First-principles data

With r2SCAN on r2SCAN+rVV10 geometries, we obtain for a surface N atom (bonded to H and Al, and to Hf of the adsorbate; 0.1 Å above the adsorbate-free surface's top heavy atom) beside the adsorbed product of the step N-H* + N-Hf(NH2)3* → (N)2Hf(NH2)2* + NH3 (earlier: HfCl4 binds at N-H and loses Cl as HCl, then NH3 replaces the grafted group's Cl with NH2, releasing HCl (three times)) on AlN(10-10), with one NH2 on each top Al and one H on each top N (coverage 1.08 per nm²) (remark: the product may have lower forms) a Bader charge on N in the ground state of -1.73 e and a final-state Bader charge of N, including the core-hole charge of -1.41 e.
Calculations on Ge on Si's site next to P on Si's site in beta-Si3N4 [P63/m] (charge -1) with r²SCAN yield a N Bader charge averaged over 2 atoms located 5.0 Å from the center of the defect of -2.34 e.
Calculations on an N atom (bonded to 3 H, and to Si of the surface) of intact adsorbed NH3 on SiO₂ (amorphous, dried, strained and exposed Si, free OH: 1.4/nm²) (0.69 nm⁻² coverage) with r2SCAN on r2SCAN+rVV10 geometries (remark: one small patch, and a learned potential made the glass; the surface is metastable, as it has a lower form) yield a Bader charge on N in the ground state of -1.37 e, a final-state Bader charge of N, including the core-hole charge of -1.38 e and an increase in the adsorbate's Bader electron population with the core hole (an overestimate of the charge transfer) of 0.15.
With r2SCAN on r2SCAN+rVV10 geometries, we obtain for an N atom (in C4H12N2Ti; bonded to 2 C and Ti) of the adsorbed product of the step Ti(NMe2)3* → Ti(NMe2)2* + NMe2* (earlier: Ti(NMe2)4 dissociates at its bond to NMe2) on uncovered (0001) face of ruthenium (0.99 nm⁻² coverage) (remark: the product may have lower forms) a Bader charge on N in the ground state of -1.26 e.
With r²SCAN, we obtain for a complex of substitutional aluminum on the gallium site and a nitrogen self-interstitial in wurtzite GaN [No. 186] (charge -1, atom: N with 1 N at 1.49 Å, 2 Ga at 1.80 to 2.12 Å and 1 Al at 1.85 Å, part of the defect) a ground-state Bader charge of N of -1.28 e and a Δq_Bader(N) relative to the pristine bulk of 0.33 e.
With r2SCAN on r2SCAN+rVV10 geometries, we obtain for an N atom (bonded to 3 C, and to Ru of the surface) of intact adsorbed NMe3 on clean RuAl(110) surface (1.00 nm⁻² coverage) a Bader charge on N in the ground state of -1.07 e, a final-state Bader charge of N, including the core-hole charge of -1.12 e and an increase in the adsorbate's Bader electron population with the core hole (an overestimate of the charge transfer) of 0.35.
Calculations on a surface N atom (bonded to 4 Ta, and to C of the adsorbate; 0.3 Å above the adsorbate-free surface's top heavy atom) beside intact adsorbed HCOOH on bare, distorted (100) surface of cubic TaN (0.65 nm⁻² coverage) with r2SCAN on r2SCAN+rVV10 geometries (remark: the thin slab distorts; the surface is metastable, as it has a lower form; at best metastable, as a reacted form is lower) yield a Bader charge on N in the ground state of -1.47 e and a final-state Bader charge of N, including the core-hole charge of -1.31 e.
Calculations on an oxygen divacancy in sinoite (Si₂N₂O) (charge 0, atom: N with 3 Si at 1.74 to 1.76 Å, 2.6 Å from the defect) with r²SCAN (remark: the vacancy's electrons may be shared out unevenly) yield a ground-state Bader charge of N of -2.29 e and a Δq_Bader(N) relative to the pristine bulk of 0.02 e.
Calculations on a complex of substitutional indium on the zinc site and substitutional nitrogen on the oxygen site in wurtzite ZnO (charge 0, atom: N with 3 Zn at 1.93 Å and 1 In at 2.04 Å, part of the defect) with r²SCAN yield a ground-state Bader charge of N of -1.48 e.
Calculations on a complex of substitutional nitrogen on the oxygen site and a vacancy on the oxygen sublattice in m-ZrO₂ (charge -1, on the O site with 4 Zr at 2.15 to 2.27 Å, atom: N with 4 Zr at 2.10 to 2.23 Å and 2 O at 2.58 to 2.69 Å, part of the defect) with r²SCAN yield a ground-state Bader charge of N of -1.72 e.
Calculations on a surface N atom (bonded to 5 Ti, and to Ru of the adsorbate; 0.2 Å below the adsorbate-free surface's top heavy atom) beside the adsorbed product of the step RuCp2 → Ru(C5H5)* + C5H5* on clean TiN(100) surface (0.86 nm⁻² coverage) with r2SCAN on r2SCAN+rVV10 geometries (remark: the product may have lower forms) yield a Bader charge on N in the ground state of -1.62 e and a final-state Bader charge of N, including the core-hole charge of -1.39 e.
With r2SCAN on r2SCAN+rVV10 geometries, we obtain for an N atom (bonded to 2 C and Sn; one of 2 alike) of intact adsorbed Sn(NMe2)4 on amorphous HfO₂ with a surface OH density of 6.7 nm⁻² (0.84 nm⁻² coverage) (remark: one small patch, and a learned potential made the glass; at best metastable, as a reacted form is lower; a bond of the surface opens) a Bader charge on N in the ground state of -1.31 e, a final-state Bader charge of N, including the core-hole charge of -1.20 e, an increase in the adsorbate's Bader electron population with the core hole (an overestimate of the charge transfer) of 0.12 and a spread of the N 1s initial-state shifts across like atoms (highest minus lowest) of 0.10 eV.
Calculations on an N atom (bonded to 2 C and Si, and to W of the surface; one of 2 alike) of intact adsorbed SiMe2(NMe2)2 on uncovered (110) face of tungsten (0.88 nm⁻² coverage) with r2SCAN on r2SCAN+rVV10 geometries (remark: at best metastable, as a reacted form is lower) yield a Bader charge on N in the ground state of -1.48 e, a final-state Bader charge of N, including the core-hole charge of -1.33 e and an increase in the adsorbate's Bader electron population with the core hole (an overestimate of the charge transfer) of 0.45.
Calculations on interstitial N next to interstitial N in 4H-SiC [P63mc] (4H polytype, charge 0, on the C site with 4 Si at 1.89 Å, atom: N with 1 C at 1.43 Å and 2 Si at 1.65 to 1.70 Å, part of the defect) with r²SCAN yield a ground-state Bader charge of N of -1.97 e.
With r2SCAN on r2SCAN+rVV10 geometries, we obtain for an N atom (bonded to 3 F, and to Mo of the surface) of intact adsorbed NF3 on uncovered (110) face of molybdenum (0.89 nm⁻² coverage) (remark: at best metastable, as a reacted form is lower) a Bader charge on N in the ground state of 0.69 e, a final-state Bader charge of N, including the core-hole charge of 0.24 e and an increase in the adsorbate's Bader electron population with the core hole (an overestimate of the charge transfer) of 1.10.
Calculations on an N atom (in C6H18N3Si; bonded to 2 C and Si, and to Si of the surface) of reacted SiH(NMe2)3 (split into C6H18N3Si (on Si) and H (on Ni)) on bare NiSi(010), in the setting Pnma, whose b is the shortest axis (coverage 0.89 per nm²) with r2SCAN on r2SCAN+rVV10 geometries (remark: the thin slab distorts; the surface is metastable, as it has a lower form; other products may be lower) yield a Bader charge on N in the ground state of -1.61 e, a final-state Bader charge of N, including the core-hole charge of -1.39 e and an increase in the adsorbate's Bader electron population with the core hole (an overestimate of the charge transfer) of 0.61.
Calculations on a single N atom inserted into amorphous W₂N (in one cell, at the most stable site, with nearby atoms W 2.10, W 2.12, W 2.12, W 2.16, W 2.21, W 2.22 Å away) with r²SCAN (remark: a learned potential made the glass) yield a Bader atomic charge q(N) of -1.62 e, an approximate partial volume of N of 3.5 Å3 and a displacement of the most displaced host atom (W) of 0.16 Å.
With r2SCAN on r2SCAN+rVV10 geometries, we obtain for an N atom (bonded to 2 C and Sn, and to Ga of the surface; one of 2 alike) of intact adsorbed Sn(NMe2)4 on amorphous InGaZnO₄ with a surface OH density of 6.9 nm⁻² (0.86 nm⁻² coverage) (remark: one small patch, and a learned potential made the glass; the surface is metastable, as it has a lower form; at best metastable, as a reacted form is lower) a Bader charge on N in the ground state of -1.20 e, a final-state Bader charge of N, including the core-hole charge of -1.18 e, an increase in the adsorbate's Bader electron population with the core hole (an overestimate of the charge transfer) of 0.21 and a spread of the N 1s initial-state shifts across like atoms (highest minus lowest) of 0.18 eV.
With r²SCAN, we obtain for an N atom (bonded to 6 Ti at 2.11 to 2.13 Å; 4.2 Å into the electrode from the electrode's outer plane) in a stack of metal-insulator-metal stack (amorphous ZrO₂, TiN(001) electrodes) (remark: one small model of the interface; the stack has a lower, rebuilt form) a Bader charge on N in the ground state of -1.83 e.